Computed values

| Compound | Symmetry | Theory | Result |
|---|---|---|---|
| Y4PdSe2S | P2/m | r²SCAN | imaginary part of the dielectric constant due to interband transitions at 3 eV 5.2; imaginary part of the dielectric constant due to interband transitions at 5 eV 6.9 |
| RhCe2N3 | #71 | r²SCAN | imaginary part of the dielectric constant due to interband transitions at 0.5 eV 15; imaginary part of the dielectric constant due to interband transitions at 0.75 eV 31; imaginary part of the dielectric constant due to interband transitions at 1 eV 21; imaginary part of the dielectric constant due to interband transitions at 1.25 eV 16; imaginary part of the dielectric constant due to interband transitions at 1.5 eV 18; imaginary part of the dielectric constant due to interband transitions at 2 eV 14 |